First-principles data

CaGaGeH (P3m1, trigonal), Sn incorporated on the Ga sublattice, substituted fraction x = 1/9 by DFT-PBE (remark: doubtful) => substitutional energy 1.34 eV
Mg2YB6 (P2/m, monoclinic), Hf incorporated on the Y sublattice, substituted fraction x = 1/4 by PET-OMat-S (machine-learned potential) => substitutional energy -1.23 eV
ZnWO4 (P2/c, monoclinic), Cl incorporated on the O sublattice (2-fold site), substituted fraction x = 1/16 by DFT (LDA) (remark: doubtful: it includes the strain energy of another functional's geometry) => substitutional energy 3.68 eV
SiGe (P1, triclinic), As incorporated on the Ge sublattice (site 4 of 4), substituted fraction x = 1/16 by DFT (LDA) (remark: doubtful: it includes the strain energy of another functional's geometry) => substitutional energy 0.49 eV
WS3 (Pm-3m, cubic), Nb incorporated on the W sublattice, substituted fraction x = 1/8 by DFT-PBEsol (remark: doubtful) => substitutional energy -1.26 eV
HfTiSi4 (F222, orthorhombic), Nb incorporated on the Hf sublattice, substituted fraction x = 1/6 by MACE-MPA-0 (machine-learned potential) => substitutional energy -0.47 eV
Ta2O5 (C2/m, monoclinic), F incorporated on the O sublattice (site 2 of 3), substituted fraction x = 1/20 by DFT-PBEsol => substitutional energy 1.27 eV
LiIr (P-6m2), Co substituting for Ir, 1 in 18 by DFT-PBEsol => substitutional energy 0.69 eV
As2S3 (C2/m, monoclinic), Si incorporated on the As sublattice (6-fold site), substituted fraction x = 1/12 by PET-OMat-S+D3(BJ) (machine-learned potential) => substitutional energy -1.02 eV
Nb3B2 (P4/mbm, tetragonal), Hf incorporated on the Nb sublattice (6-fold site), substituted fraction x = 1/18 by SevenNet-l3i5 (machine-learned potential) => substitutional energy -0.01 eV
Si2GeN4 (P2_1/m, monoclinic), C incorporated on the N sublattice (site 2 of 4), substituted fraction x = 1/16 by WC (remark: doubtful: it includes the strain energy of another functional's geometry) => substitutional energy 3.63 eV
WMoSeTe3 (P3m1, trigonal), Sb incorporated on the Te sublattice (site 2 of 3), substituted fraction x = 1/12 by PET-OMAD-S (machine-learned potential) (remark: doubtful: it includes the strain energy of another functional's geometry) => substitutional energy 0.58 eV
1T-HfSe2, Cl incorporated on the Se sublattice, substituted fraction x = 1/18 by PBE+D3(BJ) (remark: doubtful) => substitutional energy -0.70 eV
Li2TaNbO6 (R3, rhombohedral), W incorporated on the Nb sublattice, substituted fraction x = 1/4 by DFT-r2SCAN (remark: doubtful: it includes the strain energy of another functional's geometry) => substitutional energy 3.36 eV
ZnGeN2 (P3m1, trigonal), Fe incorporated on the Ge sublattice, substituted fraction x = 1/9 by DFT-r2SCAN => substitutional energy 0.28 eV
MgSiO3 (R32, rhombohedral), Sn incorporated on the Si sublattice, substituted fraction x = 1/8 by SCAN (remark: doubtful: it includes the strain energy of another functional's geometry) => substitutional energy 3.57 eV
Sn2Si3Ge5 (I-4m2), Al substituting for Si (site 1 of 2), 1 in 9 by DFT-PBEsol => substitutional energy 0.15 eV
Si6Ge5Sn (P3m1, trigonal), Co incorporated on the Si sublattice (site 3 of 6), substituted fraction x = 1/18 by DFT-PBEsol => substitutional energy 1.46 eV
ZrTiN2 (P3m1, trigonal), W incorporated on the Zr sublattice, substituted fraction x = 1/9 by optB86b-vdW (remark: doubtful: it includes the strain energy of another functional's geometry) => substitutional energy 2.80 eV
SiPBr (Ima2, orthorhombic), S incorporated on the Br sublattice, substituted fraction x = 1/10 by PBE+D3(BJ) => substitutional energy 0.36 eV
SrCuP (P6_3/mmc, hexagonal), Se incorporated on the P sublattice, substituted fraction x = 1/8 by DFT (LDA) (remark: doubtful: it includes the strain energy of another functional's geometry) => substitutional energy -0.24 eV
Ba2ZrSnO6 (Fm-3m), Cl substituting for O, 1 in 24 by r2SCAN+rVV10 (remark: doubtful: it includes the strain energy of another functional's geometry) => substitutional energy 5.88 eV
cubic Laves phase HfZn2, Nb incorporated on the Hf sublattice, substituted fraction x = 1/8 by DFT-PBE (remark: doubtful: it includes the strain energy of another functional's geometry) => substitutional energy 0.32 eV
Al2PAs (P3m1, trigonal), Se incorporated on the P sublattice, +1.2% biaxial strain in the (0001) plane, 1/9 doping by PET-OMat-S (machine-learned potential) => substitutional energy 0.09 eV
α-Si3N4 (P31c), C substituting for N (site 3 of 4), 1 in 16 by DFT-r2SCAN (remark: doubtful: it includes the strain energy of another functional's geometry) => substitutional energy 3.72 eV
Hf2NbTi5Si8 (Pmm2, orthorhombic), Na incorporated on the Hf sublattice (site 1 of 2), substituted fraction x = 1/4 by PET-OMat-S (machine-learned potential) => substitutional energy 2.42 eV
ThCr2Si2-type BaRu2As2 (I4/mmm), P substituting for As, 1 in 10 by DFT-PBEsol (remark: doubtful: it includes the strain energy of another functional's geometry) => substitutional energy -0.84 eV
HfCo2 (Fd-3m, cubic), Fe incorporated on the Co sublattice, substituted fraction x = 1/16 by SevenNet-l3i5 (machine-learned potential) => substitutional energy 0.01 eV
osbornite (TiN), O incorporated on the N sublattice, substituted fraction x = 1/16 by MACE-MPA-0 (machine-learned potential) => substitutional energy -1.69 eV
Mo2S3Te (P3m1, trigonal), Se incorporated on the Te sublattice, substituted fraction x = 1/4 by rev-vdW-DF2 => substitutional energy -0.98 eV
TiSTe, P incorporated on the S sublattice in a sheet, in-plane biaxial strain ε = +3%, substitution fraction 1/12 by DFT-PBEsol => substitutional energy 1.59 eV
Ge5Si3 (P3m1), Bi substituting for Ge (site 4 of 5), 1 in 45 by DFT-r2SCAN (remark: doubtful) => substitutional energy 1.65 eV